Computed values

crystal	symmetry	case	method	result
strontium zirconate	P63/mmc	-	PBEsol	computed bandgap energy 3.36 eV
Mg2Pd	I4/mmm	same cell size and shape as Ti2Pd	PET-OMat-S (machine-learned potential)	lowest zone-center optical phonon frequency (negative if imaginary) 206.9 cm-1
Nb5W	C2/m	-	PET-MAD-S 1.6 (machine-learned potential)	lowest zone-center optical phonon frequency (negative if imaginary) 98.43 cm-1
LaYO4	P1	+1.5% biaxial strain in the (010) plane	PBEsol0	mean atomic volume 14.0 Å³ per atom